Computed values

formula, space group, functional, result
trigonal Y3RhCu2, "P-3m1, no. 164", r²SCAN, formation energy -0.45 eV per atom
monoclinic Cs2NaAsS4, "C2/m, no. 12", r²SCAN+rVV10, NN As–S separation 2.15 Å; NN Na–S separation 2.75 Å; NN Cs–S separation 3.50 Å
tetragonal SrPt2Zn9, "I4_1/amd, no. 141", r²SCAN, partial DOS of Sr 4d states at EF per eV and Sr atom 1.02; partial DOS of Pt 5d states at EF per eV and Pt atom 0.31; partial DOS of Zn 3d states at EF per eV and Zn atom 0.010
orthorhombic vanadium monoantimonide, "Pmma, no. 51", r²SCAN+rVV10, formation energy -0.08 eV per atom
Ta2NiB2, Immm, r²SCAN, density of states at the Fermi energy including spin-orbit interaction 0.43 per eV per atom; E_coh with spin-orbit coupling 7.12 eV per atom
hexagonal La3Mg3Pd2In, "P-62m, no. 189", r²SCAN, unscreened free-electron (Drude) plasma energy 3.15 eV; minimum Drude plasma frequency over polarization directions 2.28 eV; lowest plasmon energy 11.52 eV; plasmonic quality factor −ε1/ε2 at 633 nm 0.32; opaque-surface solar absorptance α_sol 38 %; visible transmittance T_vis at a film thickness of 10 nm 28 %
orthorhombic Ag8SnTe6, "Pmn2_1, no. 31", r²SCAN+rVV10, volume 26.9 Å^3/atom
triclinic C10H15NO2, "P-1, no. 2", r²SCAN + spin-orbit coupling, electronic band gap at the r2SCAN+SOC level 2.70 eV
cubic gadolinium dodecaboride, "Fm-3m, no. 225", r²SCAN, bare plasma frequency ωpl 4.45 eV; RMS Fermi velocity 8.63 ×10⁵ m/s; product of resistivity and mean free path 22.8 ×10⁻¹⁶ Ω m²
rhombohedral NaTl2InBr6, "R-3, no. 148", HSE06, calculated direct band gap 3.58 eV; calculated Eg^SOC 3.28 eV; calculated smallest same-k valence-to-conduction gap with SOC 3.51 eV
orthorhombic Nb3SiC, "Cmcm, no. 63", r²SCAN, calculated band-gap energy 0.00 eV
orthorhombic Hf2TiNiRh2Al3, "Amm2, no. 38", r²SCAN, interband ε2 averaged over 800–2500 nm 37